Formula, Symmetry, Case, Method, Remark, Result
I-doped cubic ZnS (F-43m) with 6.25% of the S sites substituted (1.6×10²¹ cm⁻³), -, "neutral dopants in a periodic supercell, undoped r2SCAN lattice parameters", r2SCAN, the same calculation in HSE06 missed its lab check, [m_opt(SOC) − m_opt(no SOC)]/m_opt(no SOC) for the rigid-band pristine host with the same number of electrons 0.0 %
clean monoclinic HfO₂(-111) surface, -, "Si atom (bonded to 4 F, and to O of the surface) of intact adsorbed SiF4, surface concentration Γ = 0.76 nm⁻²", r2SCAN ΔSCF on r2SCAN+rVV10 geometries, "not checked against measurements; at best metastable, as a reacted form is lower", ΔE_B(Si 2p3/2) relative to Si bound to 4 F in SiF₄(g) -2.94 eV; initial-state Si 2p3/2 chemical shift referenced to Si bonded to 4 F atoms in the free SiF₄ molecule -0.90 eV; screening contribution to the Si 2p3/2 binding energy shift with respect to Si bound to 4 F atoms in gaseous SiF₄ -2.04 eV
one Sr adatom on free-standing monolayer 1H-MoS₂ with a 21.8° pentagon/heptagon tilt grain boundary (Mo-Mo bonded), -, transition-state structure for through-plane migration across the sheet, r2SCAN+rVV10, -, perpendicular distance from the mid-plane of the sheet 0.02 angstrom; net atomic charge of Sr from Bader analysis 0.98 e; d_min(Sr–Mo) 2.46 angstrom; d_min(Sr–S) 2.70 angstrom; energy cost of deforming the sheet 3.25 eV
clean Ta(110), -, "reacted BCl3 (split into BCl (on Ta) and 2 × Cl (on Ta)), surface concentration Γ = 0.81 nm⁻²", r2SCAN on r2SCAN+rVV10 geometries, other products may be lower, work function of the adsorbate-covered surface 4.84 eV
"aqueous Si(OH)₃-Ge(GeH₃)₃ + F⁻ reaction (Si–Ge cleavage, SiGe cluster model)", -, "plus 3 explicit H2O, etchant conc. 1 M, proceeding associatively", LC-ωPBE-D3(BJ)/SMD//B3LYP-D4, this method missed its lab check, "Gibbs energy change ΔG for forming the prereaction complex from the separated reactants at 25 °C 18.4 kJ mol⁻¹; activation free energy from the separated reactants to the first transition state (Si–F bond formation) at 25 °C 47.2 kJ mol⁻¹; ΔG for forming the first intermediate, an adduct, from the separate reactants at 25 °C 36.4 kJ mol⁻¹; ΔG‡(TS2) with respect to the separated reactants for Si–Ge bond scission at 25 °C 45.6 kJ mol⁻¹; second-intermediate free energy referenced to the free reactants (bond broken, entering group bonded to the centre, 25 °C) 15.1 kJ mol⁻¹; G(TS3, H transfer) − G(isolated reactants) at 25 °C 34.0 kJ mol⁻¹"
Ni, "Fm-3m, #225", "(7 -1 1)-oriented surface, unreconstructed (100) vicinal", LDA on rescaled PBEsol geometries, not checked against measurements, E_vac − E_F 5.21 eV
α-cristobalite SiO2(101) with 4.9 single silanols per nm², -, "C atom (in C2H7O3Si; bonded to 3 H and O; one of 2 alike) of the adsorbed product of the step O-Si(nPr)(OMe)2* + H2O → O-Si(OH)(OMe)2* + C3H8 (earlier: Si(nPr)(OMe)3 binds at O-H and loses OMe as MeOH), coverage 0.61 per nm²", HSE06 ΔSCF on r2SCAN+rVV10 geometries, not checked against measurements; the product may have lower forms, "core-level C 1s binding-energy shift (relative to C bonded to 3 H and O in gaseous Si(nPr)(OMe)3, a mean over 3 such atoms) -0.03 eV"
CH₂C(O)CHCC(a) → CH₂CCHCC(a) + O(a) on the Al-terminated (100) face of NiAl, -, -, harmonic transition-state theory on optB88-vdW//rev-vdW-DF2, the same calculation in rev-vdW-DF2 missed its lab check on barriers; no saddle was found on the path, log10 k_fwd (s⁻¹) at 200 °C 6.3; log10 k_fwd (s⁻¹) at 300 °C 7.7; log10 k_fwd (s⁻¹) at 400 °C 8.6; log10 of the backward rate constant in site⁻¹ s⁻¹ at 300 °C and unit coverages 4.1